Q: What does r²SCAN with semicore states give for a Zn atom (bonded to 4 O at 1.93 to 2.03 Å) (the lower in coupling of 2 such) in amorphous InGaZnO4 (a-InGaZnO4) (no defects, quench #8) (remark: such values missed their lab check; a learned potential made the glass)?
A: The quadrupole coupling C_Q of ⁶⁷Zn is -14.7 MHz.